r2SCAN+rVV10 predicts that Ba2Pd in P6_3mc has an average net Bader charge per Ba atom of 0.81 e and an average net Bader charge per Pd atom of -1.62 e. r2SCAN predicts that FePd2Cu2 in C2/m has a nearest-neighbour spacing d(Cu–Cu) of 2.57 Å and a shortest Fe–Pd bond length of 2.57 Å. HSE06 gives AgMn(IO3)3 in P-1 a calculated energy band gap of 3.38 eV. r2SCAN gives Yb7Ni4Sn13 in P4/m a free-carrier plasma frequency of 2.32 eV, an RMS Fermi velocity of 2.59 ×10⁵ m/s, a ρ0λ product of 26.5 ×10⁻¹⁶ Ω m², a lowest plasma frequency ωp of 1.72 eV, a maximum Drude plasma frequency of 3.20 eV and an electrical resistivity times electron mean free path (ρ·λ) for transport along the best axis of 15.1 ×10⁻¹⁶ Ω m². r2SCAN predicts that Cs3Au3Tl in C2/m has a free-carrier plasma frequency of 1.39 eV, an RMS Fermi velocity of 3.12 ×10⁵ m/s, a ρ0λ product of 88.2 ×10⁻¹⁶ Ω m², a lowest plasma frequency ωp of 0.98 eV, a maximum Drude plasma frequency of 1.76 eV and an electrical resistivity times electron mean free path (ρ·λ) for transport along the best axis of 57.9 ×10⁻¹⁶ Ω m². r2SCAN+rVV10 predicts that Rb2NaGeBr5 in Cmc2_1 has an occupied Br 4p band center relative to the valence band maximum of -2.23 eV. r2SCAN gives MgPd9Bi2 in P4/mmm an elastic stiffness constant C11 of 198 GPa, an elastic stiffness constant C12 of 119 GPa, an elastic stiffness constant C13 of 119 GPa, an elastic stiffness constant C33 of 186 GPa, an elastic stiffness constant C44 of 61.6 GPa and an elastic stiffness constant C66 of 60.0 GPa. r2SCAN predicts that Sr4Nb5O15 in C2/m has a shortest Nb–O bond length of 1.97 Å and a shortest Sr–O bond length of 2.77 Å.